{"compound": "ZrGeO4", "space_group": "I41/a", "method": "WC", "remark": "doubtful: it includes the strain energy of another functional's geometry", "heat of formation [eV atom⁻¹]": -2.76}
{"compound": "trigonal GeHfCSn", "space_group": "P3m1", "method": "rev-vdW-DF2", "heat of formation [eV atom⁻¹]": 0.40}